DFT results

According to r²SCAN, ordered Ta<sub>2</sub>CSi<sub>0.5</sub>Ge<sub>0.5</sub> (No. 187) has an a of 3.241 Å, a c of 12.25 Å, a mass per unit volume of 12.64 g/cm³ and a mean nearest-neighbour (NN) spacing of 2.319 Å.